Calculated properties

germanium [Fd-3m], substitutional Sb on the Ge site at the 90° Shockley partial dislocation, Burgers vector 1/6⟨112⟩, line along ⟨110⟩, glide plane (111), core structure: glide set, with the double-period reconstruction, one defect per 16.1 Å of line by r2SCAN -> nearest-neighbor distance of Sb in bulk, q = +1 2.63 Å, q_Löwdin(Sb), bulk, defect charge +1 0.37 e